1. GaN in P63mc, recoiling N atom, wurtzite structure, bonded to 4 Ga, 192-atom cell at 0 K, kicked along [0.19 0.81 -1 0.17], 14° from pointing at a bonded neighbour, on a line that passes 0.5 Å from the Ga atom 1.9 Å ahead: r2SCAN molecular dynamics (remark: not checked against measurements; from the kinematics of one head-on collision with a free atom) E_min of H ions to transfer E_d (any surviving defect) 78.6 eV, E_min of He ions to transfer E_d (any surviving defect) 28.5 eV, E_min of B ions to transfer E_d (any surviving defect) 20.0 eV, E_min of F ions to transfer E_d (any surviving defect) 20.2 eV, E_min of Ar ions to transfer E_d (any surviving defect) 25.6 eV, E_min of As ions to transfer E_d (any surviving defect) 37.1 eV
2. AlF3, recoiling F atom, α-AlF3 structure, bonded to 2 Al, 176-atom cell at 0 K, kicked along [0.86 0.14 -1 0.32], 29° from pointing at a bonded neighbour, on a line that passes 0.9 Å from the Al atom 1.6 Å ahead: r2SCAN molecular dynamics (remark: not checked against measurements; from the kinematics of one head-on collision with a free atom) E_min of H ions to transfer E_d (any surviving defect) 148 eV, E_min of He ions to transfer E_d (any surviving defect) 49.4 eV, E_min of B ions to transfer E_d (any surviving defect) 30.7 eV, E_min of F ions to transfer E_d (any surviving defect) 28.4 eV, E_min of Ar ions to transfer E_d (any surviving defect) 32.5 eV, E_min of As ions to transfer E_d (any surviving defect) 44.0 eV